{"compound": "wurtzite GaN with Lu on 50% of the cation sites", "system": "stress-free, one quasi-random Ga24Lu24N48 cell", "method": "GGA-PBEsol", "remark": "not checked against measurements", "static permittivity perpendicular to c (at fixed strain)": 11.37, "static permittivity along c (at fixed strain)": 15.15}
{"compound": "wurtzite ZnO with Be on 4.17% of the cation sites", "system": "stress-free, one quasi-random Zn46Be2O48 cell", "method": "LDA", "remark": "not checked against measurements", "static permittivity perpendicular to c (at fixed strain)": 9.20, "static permittivity along c (at fixed strain)": 9.92}
{"compound": "wurtzite Al0.75Sc0.25N with Mg on 8.33% of the cation sites and Zr on 8.33% of the cation sites", "system": "stress-free, one quasi-random Al28Sc12Zr4Mg4N48 cell", "method": "GGA-PBEsol", "static permittivity perpendicular to c (at fixed strain)": 10.30, "static permittivity along c (at fixed strain)": 15.39}
{"compound": "wurtzite GaN with compensating vacancies on 4.17% of the cation sites and compensating vacancies on 4.17% of the N sites", "system": "stress-free, Ga46N46 cell", "method": "LDA", "static permittivity perpendicular to c (at fixed strain)": 10.04, "static permittivity along c (at fixed strain)": 12.21}
{"compound": "wurtzite-type GaN with calcium substituted on 8.33% and zirconium on 8.33% of the cation sites", "system": "fully relaxed, single Ga40Ca4Zr4N48 SQS", "method": "LDA", "remark": "not checked against measurements", "static permittivity perpendicular to c (at fixed strain)": 10.84, "static permittivity along c (at fixed strain)": 12.94}
{"compound": "wurtzite Al0.67Sc0.33N in which Be replaces 2.08% of the cations and O replaces 2.08% of the anions", "system": "fully relaxed, single Al31Sc16BeN47O SQS", "method": "r²SCAN", "static permittivity perpendicular to c (at fixed strain)": 9.43, "static permittivity along c (at fixed strain)": 13.08}
{"compound": "wurtzite-type GaN with zinc substituted on 16.7% and titanium on 16.7% of the cation sites", "system": "(0001) film, εxx = εyy = 0%, single SQS cell (Ga32Zn8Ti8N48)", "method": "LDA", "remark": "not checked against measurements", "static permittivity perpendicular to c (at fixed strain)": 11.75, "static permittivity along c (at fixed strain)": 13.66}
{"compound": "C/O co-substituted wurtzite-type Al0.67Sc0.33N with anion fractions x_C = 2.08% and x_O = 2.08%", "system": "fully relaxed, single Al32Sc16CN46O SQS", "method": "r2SCAN+rVV10", "static permittivity perpendicular to c (at fixed strain)": 9.48, "static permittivity along c (at fixed strain)": 13.50}